Computed values

Crystal, Symmetry, System, Method, Remark, Result
SiTe (silicon monotelluride), #164, "two-dimensional crystal, 4 layers", r2SCAN+rVV10, -, density of states N(E) averaged over approximately EF ± 0.2 eV 0.101 states/eV per atom
MgIn6Sn2, #164, -, mTASK, doubtful, density of states N(E) averaged over approximately EF ± 0.2 eV 0.345 states/eV per atom
MgScCu2, #225, -, HSEsol, -, density of states N(E) averaged over approximately EF ± 0.2 eV 0.542 states/eV per atom; mean Fermi speed 6.144 10⁵ m/s
Fe2CoPt3, #10, -, r2SCAN+rVV10, -, density of states N(E) averaged over approximately EF ± 0.2 eV 0.603 states/eV per atom; spin polarization near EF -57.21 %; maximum atom-resolved spin moment 3.338 μB
Pt2GeBi, #57, "(100) surface plane, 7.8 Å film", rev-vdW-DF2, -, density of states N(E) averaged over approximately EF ± 0.2 eV 0.560 states/eV per atom
Pd2P, #225, "(111) surface plane, 9.8 Å film", DFT-PBEsol, -, density of states N(E) averaged over approximately EF ± 0.2 eV 0.583 states/eV per atom
Y2Pd2In, P4/mbm, -, OFR2, doubtful, density of states N(E) averaged over approximately EF ± 0.2 eV 0.479 states/eV per atom
CoPt2Ni, #123, "(110) surface plane, 7.5 Å film", MVS, -, density of states N(E) averaged over approximately EF ± 0.2 eV 1.329 states/eV per atom; spin polarization near EF -80.32 %; maximum atom-resolved spin moment 2.295 μB